MACE-MPA-0 (machine-learned potential) gives As replacing Sb in Sc3Sb2Te (No. 12) (1 in 10) a ΔE_sub of -0.8 eV.
LDA predicts that Pb replacing Ge in chalcopyrite ZnGeAs2 (1 in 10) (remark: doubtful: it includes the strain energy of another functional's geometry) has a ΔE_sub of 0.7 eV.
r²SCAN gives Sb replacing Hg in wurtz-stannite Cu2HgSiSe4 (1 in 4) a ΔE_sub of 1.7 eV.
PBEsol predicts that Cr replacing Ag (site 1 of 2) in Ag3PS4 (No. 31) (1 in 12) has a ΔE_sub of 0.6 eV.